Simulation summary

1. V₆CN₅ (Amm2, orthorhombic): PBEsol volume 9 A^3/atom